alpha-SrGeP2O8, H_i^0 center, 48-atom supercell by DD-PBE0 -> calculated electronic gap between occupied and empty levels 3.617 eV, total spin magnetic moment of the cell 1 μ_B, maximum local spin moment 0.258 μ_B
BaSr3Sb2O in I4mm, tetragonal, (100) surface plane, 9.9 Å slab by HISS -> E_vac − E_CBM 2.02 eV
Ti5Co2 in P-1, Sc substituting for Ti (12-fold site), 1 in 20 by HSE (remark: doubtful: the cell isn't fully relaxed) -> substitution energy 0.73 eV
Al4TiGeO10 in Amm2, orthorhombic, Ti_Al^0 center (site 2 of 2), 48-atom supercell by HSE -> calculated maximum bandgap in the neighbourhood of the Fermi energy 3.409 eV, calculated electronic gap between occupied and empty levels 1.611 eV, total spin magnetic moment of the cell 1 μ_B, maximum local spin moment 0.701 μ_B
WAs2 in Cmc2_1, orthorhombic, (010) surface plane, 5.9 Å slab by GGA-PBEsol -> work function φ 4.94 eV
Mg3Y3Ir2Zn in P31m, trigonal, Zr_Y center, site fraction 1/9 by BEEF-vdW -> substitution energy 0.49 eV
TaV2Fe3 in P4/mmm, tetragonal by HSE -> N(E) within ~0.4 eV of EF 0.315 states/eV per atom
NbFeNiGa in I-4m2, tetragonal by PET-OMat-S (machine-learned potential) -> elastic stiffness constant C44 85.30 GPa, Poisson's ratio (Voigt–Reuss–Hill average) 0.338, longitudinal sound velocity vl (polycrystalline) 5.661 km/s, transverse sound velocity vt of the polycrystalline aggregate 2.799 km/s, θD^el 394.8 K
Co2PtAl3 in P4/mmm, (101) surface, 10.7 Å film by HSE -> N(E) within ~0.2 eV of EF 0.213 states/eV per atom
Magnéli phase Ti5O9, As_O center (site 8 of 9), site fraction 1/18 by AM05 -> N(E) within ~0.4 eV of EF 0.509 states/eV per atom, total spin magnetic moment of the cell 0.075 μ_B, maximum local spin moment 0.020 μ_B
LaPu2B6C3 in R-3m, rhombohedral by SOGGA (remark: not the ground state) -> E_form -0.46 eV/atom
Zr3GeO in Cmcm, orthorhombic by r²SCAN+D3(BJ) -> N(E) within ~0.2 eV of EF 0.350 states/eV per atom